* dissociation of adsorbed C2H4 into 2 adsorbed CH2 on the Co/Si-terminated CoSi2(110) surface: harmonic transition-state theory on rev-vdW-DF2 (remark: this method missed its lab check on barriers) log₁₀ of the forward rate constant kf (s⁻¹) at 200 °C 0.1, log₁₀ of the forward rate constant kf (s⁻¹) at 300 °C 2.4, log₁₀ of the forward rate constant kf (s⁻¹) at 400 °C 4.0, common logarithm of the rate constant of the back reaction in s⁻¹ per site, at 300 °C and unit coverages 0.3, log10 of the reactive sticking coefficient at 300 °C -2.7
* an O vacancy near the interface of amorphous SiO2 on β-Ga2O3(-201), 1.7 Å into the β-Ga2O3 from interface 1, at a site bonded to 3 Ga: TASK (remark: one site in one model; a nearby site is lower; a lower state of another sort isn't counted; not converged with the cell's size; the same calculation in HSE06 missed its lab check) (+2/0) charge transition level above the VBM of β-Ga2O3 2.41 eV
* H-passivated Ge(111) (one H per top Ge atom) in which 4.8 H/nm² have been swapped for Br, reaction H(surface) + 1/2 Br2(g) → Br(surface) + 1/2 H2(g), 1.25 nm² surface cell: r2SCAN+rVV10 (remark: this method missed its lab check on metals) coverage-averaged reaction energy, 0 → this coverage -1.38 eV
* the aqueous cleavage of the Ge-Si bond of Ge(SiH3)3-SiH3 (a cluster model of SiGe) by acid hydrolysis with H3O⁺, 3 further explicit waters, etchant at 1 mol/L, dissociative path: ωB97M-V/SMD//B3LYP-D4 (remark: this method missed its lab check) ΔG of the reactant complex vs. separated reactants (25 °C) 34.4 kJ/mol, Gibbs energy of the first transition state relative to the separated reactants (Ge-Si breaks and 2 H transfers, 25 °C) 211.8 kJ/mol, ΔG(intermediate) vs. separated reactants (bond broken, site left vacant, 25 °C) 156.1 kJ/mol, ΔG_TS2 relative to the free reactants (Ge-O bond forming, T = 25 °C) 177.9 kJ/mol, ΔG of the product complex vs. separated reactants (25 °C) 56.0 kJ/mol